First-principles data

## diamond cubic Si in Fd-3m, interstitial H, net spin 1 μB at charge 0 and 0 μB at charge -1, in a metastable form at charge 0
HISS + one-dimensional multiphonon theory with HSE06 coupling results
remark: one charge is never the lowest (negative U); other routes probably dominate; such values missed their lab check badly, and real capture can be far faster
direct multiphonon capture cross-section at 300 K (electron capture at charge 0): 6.3e-20 cm²

## dissociative electron ionisation of an isolated CH3I molecule into CH2I⁺, atomic hydrogen and 2 outgoing electrons
r²SCAN-D4//ωB97X-D3(BJ) results
thermochemical threshold energy at 0 K: 12.60 eV

## monoclinic hafnium oxide, Be_Hf center, net magnetization 0 μB (q = 0), 1 μB (q = -1), metastable geometry for q = 0
DD-r²SCAN results
remark: it has rearranged away from the named sites; the same atoms are lower as another defect; a lower electronic state was found; one charge is never the lowest (negative U); the host also self-traps holes; from an extrapolated curve; such barriers missed their lab check, and real ones can be far lower
Marcus capture barrier (hole capture at charge -1): 0.30 eV

## In-Ga-Zn oxide (amorphous, 1:3:2 metal atomic ratio), O atom (bonded to 2 Ga and 2 Zn; 3.49 Å from the defect) at an O vacancy (charge +2; the missing O was bonded to 2 In and 1 Zn; nearest metals In at 2.2 Å, In at 2.5 Å, Zn at 2.7 Å, Ga at 3.4 Å and Ga at 3.5 Å)
LAK on r²SCAN geometries results
remark: such values missed their lab check; a learned potential made the glass; includes a lasting rearrangement of the glass
quadrupole coupling C_Q of ¹⁷O: -2.26 MHz

## zinc-blende AlP in F-43m
rev-vdW-DF2 results
remark: has imaginary modes
highest phonon frequency, without LO-TO splitting: 436 cm-1
zero-point energy: 0.055 eV/atom
vibrational entropy at 298 K per mole of formula units: 43.2 J/(mol K)

## splitting of Mo(CO)2* into co-products Mo(CO)* and CO* on the (111) face of molybdenum
r²SCAN+rVV10//rev-vdW-DF2 results
remark: the same calculation in rev-vdW-DF2 missed its lab check; the saddle has no imaginary mode on a rigid slab
activation barrier from the adsorbed reactant: 0.34 eV

## amorphous In-Zn oxide (In:Zn = 1:5), O atom (bonded to 4 Zn; 3.94 Å from the defect) at an O vacancy (charge +2; the missing O was bonded to 4 Zn; nearest metals Zn at 1.7 Å, Zn at 2.1 Å, Zn at 2.9 Å, Zn at 2.9 Å and Zn at 3.0 Å)
LAK on r²SCAN geometries results
remark: such values missed their lab check; a learned potential made the glass
quadrupole coupling C_Q of ¹⁷O: -1.90 MHz

## second intermediate species formed as HF splits the silicon–germanium bond of Si(GeH3)(OH)2-GeH3 (a cluster mimicking SiGe) in aqueous solution, 3 further explicit waters, etchant at 1 mol/L, associative path; at this point: with the bond broken and a new group on the center
B3LYP-D4/C-PCM results
Si-Ge distance (bond to the leaving group): 4.421 Å
Si-F distance (new bond): 1.625 Å
angle between the new bond and the bond to the leaving group: 138 degrees

## single Cu adatom on the Co(0001) surface alloy with 25 at.% Ru in the outermost layer
transition-state theory on r²SCAN+rVV10 with RPBE's prefactor results
remark: not checked against measurements; the added element's arrangement is assumed
rate per path of hopping in the easiest direction (25 °C): 7.2e+08 s⁻¹
rate per path of hopping in the easiest direction (100 °C): 3.4e+09 s⁻¹
rate per path of hopping in the easiest direction (250 °C): 2e+10 s⁻¹
rate per path of hopping in the easiest direction (400 °C): 5.3e+10 s⁻¹

## the gas-phase dissociative electron attachment e⁻ + Ni(MeCp)H → NiH + MeCp⁻
B2GP-PLYP-D3(BJ)//ωB97X-D3(BJ) results
remark: not checked against measurements; spin-contaminated
thermochemical threshold energy at 0 K: 1.42 eV

## gaseous W(CO)(NO)⁻, singlet, anion of: carbonyl(nitrosyl)tungsten
B2GP-PLYP-D3(BJ)//ωB97X-D3(BJ) results
electronic energy of the triplet relative to the singlet: 0.70 eV

## antipolar orthorhombic Hf0.5Zr0.5O2 (space group Pbca) with substitutional aluminum at 6.25% of cation sites, charge-compensating vacancies at 1.56% of O sites and uncompensated vacancies at another 1.56% of O sites, unstressed, disorder represented by a single Hf15Zr15Al2O62 quasirandom cell
r²SCAN+rVV10 results
remark: not checked against measurements
shortest edge of the pseudocubic cell: 4.995 Å
middle edge of the pseudocubic cell: 5.048 Å
longest edge of the pseudocubic cell: 5.208 Å